Calculated properties

Q: What does HSE06 (relaxed in HSE06) give for H_i in a-Ga-Sn-O (Ga:Sn = 1:1) (EF at the CBM, referenced to ½H2) (remark: a learned potential made the glass; not checked against measurements)?
A: The standard deviation of the defect formation energy across sites (q = +1) is 0.18 eV and the RMS deviation of the formation energy from its site average (q = -1, q = -1 limited to hydride configurations) is 0.35 eV.

Task: estimate the HSE06 (relaxed in HSE06) result for an O vacancy in amorphous In2O3 (in cells of 150 atoms) (EF at the CBM, referenced to ½O2) (remark: a learned potential made the glass; not checked against measurements; some of its traps are shallow in r2SCAN, and may ionise in a larger cell).
Answer: standard deviation of the defect formation energy across sites (q = 0) 0.46 eV

Task: estimate the HISS result for F on O's site in amorphous In-Ga-Zn oxide (In:Ga:Zn = 3:1:2) (Fermi level at the conduction band minimum, against ½F2 and ½O2) (remark: a learned potential made the glass; not checked against measurements; some sites trap no further electrons).
Answer: standard deviation of the defect formation energy across sites (q = +1) 0.34 eV

Task: estimate the HISS result for V_O in amorphous In-Ta-O (In:Ta = 5:1 at. ratio) (EF at the CBM, referenced to ½O2) (remark: a learned potential made the glass; not checked against measurements; single trapped electrons weren't searched, and may be lower in hybrids).
Answer: standard deviation of the defect formation energy across sites (q = +2) 0.88 eV